orthorhombic La₃Pd₅Si [Imma, no. 74] by DFT-r2SCAN → ratio of the DOS at EF to the average DOS on the emptier side 0.91, average density of states on the emptier side 0.52 per eV per atom
trigonal NaPd₂Te₃ [P3̄m1, no. 164] by DFT-r2SCAN → ratio of the DOS at EF to the average DOS on the emptier side 0.070, average density of states on the emptier side 0.34 per eV per atom
cubic TmRuGa₃ [Pm3̄m, no. 221] by DFT-r2SCAN → ratio of the DOS at EF to the average DOS on the emptier side 0.87, average density of states on the emptier side 0.35 per eV per atom
CoOsSb4 [C2/m] by DFT-r2SCAN → ratio of the DOS at EF to the average DOS on the emptier side 0.20, average density of states on the emptier side 0.38 per eV per atom
orthorhombic CsTaTe₃ [Cmc2₁, no. 36] by DFT-r2SCAN → ratio of the DOS at EF to the average DOS on the emptier side 0.46, average density of states on the emptier side 0.56 per eV per atom
monoclinic CoRuSb₄ [C2/m, no. 12] by DFT-r2SCAN → ratio of the DOS at EF to the average DOS on the emptier side 0.17, average density of states on the emptier side 0.40 per eV per atom
orthorhombic Cs₃TaTe₅ [Cmc2₁, no. 36] by DFT-r2SCAN → ratio of the DOS at EF to the average DOS on the emptier side 1.11, average density of states on the emptier side 0.43 per eV per atom